Calculated properties

PBEsol predicts that Ni₃Sn₂Bi₂ (C2/m, no. 12) (under biaxial strain of +0.75% in the (001) plane) has a lattice constant a of 12.51 Å, a lattice constant b of 4.116 Å, a lattice constant c of 5.415 Å, a density of 10.35 g/cm³, a mean distance to the nearest neighbour of 2.637 Å and a shortest distance from Sn to its first shell of neighbours of 2.636 Å.
r²SCAN predicts that TaTi₃Si₄ (Pmmm, no. 47) (under biaxial strain of -0.8% in the (001) plane) has a density of states within about 0.2 eV of the Fermi level of 0.561 states/eV per atom, an energy relative to the unstrained cell of 1.099 meV/atom and a mean in-plane stress, positive in tension of -1.409 GPa.
LDA predicts that CsScMo₂O₈ (P3̄m1, no. 164) (remark: doubtful: it includes the strain energy of another functional's geometry) has a formation energy of -2.7 eV/atom.
LDA predicts that YGaAlN₃ (Cm, no. 8) (+0.75% axial strain in the [001] direction) has a computed smallest direct gap of 2.536 eV.
MACE-MPA-0 (machine-learned potential) gives H₂CdSiO₄ (Pm, no. 6) a lowest optical phonon at the zone centre (negative if imaginary) of 139.9 cm⁻¹.
r²SCAN predicts that In2GaP2As (P3m1) has a computed smallest direct gap of 0.784 eV.
SCAN gives TaSiC₂ (R3m, no. 160) a density of states within about 0.2 eV of the Fermi level of 0.369 states/eV per atom and a mean Fermi velocity of 3.770 10⁵ m/s.
PBE+D3(BJ) gives LiHP₂O₆ (R32, no. 155) a mean electron effective mass of 0.39 m_e.
PBE0@PBE predicts that CdZnAl4O8 (F-43m) (+4.5% uniaxial strain along [110]) has a computed band gap of 5.2 eV.
r²SCAN+rVV10 predicts that TiMo₂WTe₈ (Pmm2, no. 25) has a computed band gap of 0.0 eV.
PET-OMat-S (machine-learned potential) predicts that CuAl₃ (C2/m, no. 12) has a bulk modulus of 95 GPa.
PBEsol gives Al₃As₂Sb (Imm2, no. 44) (under biaxial strain of -1% in the (001) plane) a volume of 25 Å³/atom.
PBE predicts that ScCuF₄ (R3̄m, no. 166) has a lattice constant a of 3.738 Å, a lattice constant c of 18.27 Å, a density of 4.159 g/cm³ and a mean distance to the nearest neighbour of 2.151 Å.
PBEsol predicts that Hf₅Zr₂C₇ (C2/m, no. 12) (under biaxial strain of -3% in the (100) plane) has a computed band gap of 0.0 eV.
r²SCAN predicts that Ta₂CrV₂N₅ (P3m1, no. 156) has a density of states within about 0.2 eV of the Fermi level of 0.231 states/eV per atom.
PET-OMat-S (machine-learned potential) gives PbCdGeS₄ (I4̄, no. 82) (ε_biax = +2.4% in the (001) plane, all other strains zero) an energy relative to the unstrained cell of 6.098 meV/atom and a mean in-plane stress, positive in tension of 1.351 GPa.
PBEsol predicts that Tl₂BiSbSe₄ (C2/m, no. 12) (under biaxial strain of +1% in the (010) plane) has a lattice constant a of 15.09 Å, a lattice constant b of 4.169 Å, a lattice constant c of 7.343 Å, a density of 7.688 g/cm³, a mean distance to the nearest neighbour of 2.975 Å and a shortest distance from Se to its first shell of neighbours of 2.891 Å.
PBEsol predicts that In₂Ag₃Sn₂ (C2/m, no. 12) (remark: doubtful: it includes the strain energy of another functional's geometry) has a formation energy of 0.0 eV/atom.
SevenNet-l3i5 (machine-learned potential) predicts that Fe₅Mo₃ (Im3̄m, no. 229) (remark: without LO-TO splitting) has a highest zone-center phonon frequency of 285 cm-1.
PBE predicts that TiMoRuAu (F4̄3m, no. 216) (under 2 GPa) has a computed band gap of 0.0 eV.
PET-OMAD-S (machine-learned potential) gives Ti₃VC₂N₂ (R3̄m, no. 166) (-0.8% axial strain in the [0001] direction) a volume of 9 Å³/atom.
MS2 gives ordered Cd₀.₅Hg₀.₅S₀.₅Se₀.₅ (Pmm2, no. 25) (under biaxial strain of +2.4% in the (001) plane) an energy relative to the unstrained cell of 3.698 meV/atom and a mean in-plane stress, positive in tension of 0.894 GPa.
PBE gives BaMgBi2Sb2 (Cm) a formation energy of -0.3 eV/atom.
PBE predicts that Y2Sc4AlN7 (Imm2) has a formation energy of -1.6 eV/atom.